Simulation summary

Compound; Symmetry; Method; ρ [g/cm3]; Cohesive energy [eV atom⁻¹]; Density of states at the Fermi energy [per eV per atom]
cubic Cu3Co4MnO12; Im-3; DFT-r2SCAN; 6.43; 4.47; 0.396